Q: What does PET-OMat-S (machine-learned potential) give for ScAlN₂ (space group #115)?
A: The mixing enthalpy with respect to F4̄3m AlN and F4̄3m ScN is 103.5 meV per atom.